Crystal	Symmetry	Method	Formation energy per atom [eV atom⁻¹]
cesium barium bromide (CsBaBr$_{3}$)	Pnma	DFT-r2SCAN	-2.33